clean Si(001)-(2×1) modelled with a four-dimer supercell, reaction SiHCl3(g) → SiHCl2* + Cl* (dissociative adsorption; the two halves go to the two atoms of one dimer) at whichever two nearby dimer atoms give the lowest path (bare Si and bare Si), periodic surface cell, 1.18 nm² | r2SCAN+rVV10 | bond distance of the new Si-Si bond in the product state: 2.33 angstrom | Cl-Si bond length of the newly formed bond in the product: 2.08 angstrom
Si0.25Ge0.75(001) 2×1 surface with spectator H adatoms away from the reaction site, reaction SiH2Cl2(g) → SiH2Cl* + Cl* (dissociative adsorption) at the two atoms of one dimer (bare Si and bare Si), periodic surface cell, 2.51 nm² | r2SCAN+rVV10 (remark: one random arrangement of the alloy) | bond distance of the new Si-Si bond in the product state: 2.33 angstrom | Cl-Si bond length of the newly formed bond in the product: 2.08 angstrom
(2×1)-reconstructed Si0.5Ge0.5(100) surface with each dimer atom capped by a single hydrogen atom, reaction Si-H* + SiH2Cl2 → Si-SiH2Cl* + HCl (ligand exchange on a hydrogen-ended surface), periodic surface cell, 1.22 nm² | r2SCAN+rVV10 (remark: one random arrangement of the alloy) | bond distance of the new Si-Si bond in the product state: 2.33 angstrom
4H-SiC(0001), with one H on each top Si atom, reaction Si-H* + SiMe3(NMe2) → Si-SiMe3* + HNMe2 (ligand exchange on a hydrogen-ended surface), 0.98 nm² cell | r2SCAN+rVV10 (remark: on the hexagonally stacked one of this polytype's two terraces) | bond distance of the new Si-Si bond in the product state: 2.49 angstrom
clean Si(001)-2x1, one subsurface P just under the site, reaction SiH3CH3(g) → SiH2CH3* + H* (dissociative adsorption) at the two atoms of one dimer (bare Si and bare Si), periodic surface cell, 2.36 nm² | r2SCAN+rVV10 | bond distance of the new Si-Si bond in the product state: 2.34 angstrom | H-Si bond length of the newly formed bond in the product: 1.49 angstrom